{"formula": "Ru(0001), with a quarter layer of O in hcp hollows (2×2)", "case": "band of the skeletal bend at C bonded to three C and Pt (mixed with the skeletal bend at CH bonded to two C and Pt; the higher in wavenumber of 2 such; one mode per cell) at the reacting site after the step Pt(MeCp)Me3 → Pt(MeCp)Me2* + Me*, 1.0 nm² cell", "xc": "rev-vdW-DF2", "remark": "not checked against measurements; the product may have lower forms", "out-of-plane IR intensity per cell [km/mol]": 0.7}